Computed values

At the r²SCAN + SOC level, Ag2CdSnSeS3 (Cm) (remark: The undoped crystal's own electrons and holes change the coefficient by 10 μV/K or more up to 10¹⁸ per cm³ at 600 K and up to 10¹⁹ at 900 K, and the second set's often at heavier doping and lower temperature too. Those values, of which some even have their sign reversed, hang on the gap, and on giving electrons and holes the same relaxation time. r2SCAN usually makes a gap too narrow. HSE06 gives these bands a gap of 1.14 eV) shows a undoped Seebeck coefficient (best conducting, 300 K) of -356 μV/K, a undoped Seebeck coefficient (best conducting, 600 K) of -197 μV/K, a undoped Seebeck coefficient (best conducting, 900 K) of -127 μV/K, a undoped Seebeck coefficient (second, 300 K) of -842 μV/K, a undoped Seebeck coefficient (second, 600 K) of -401 μV/K and a undoped Seebeck coefficient (second, 900 K) of -259 μV/K.